We ran r²SCAN on LaAlO3 (I4/mcm) and found that its computed largest gap near E_F is 4.038 eV and its computed occupied-unoccupied gap is 4.038 eV. Experimentally, LaAlO3 (perovskite, R-3c) has a band gap of 5.6 eV.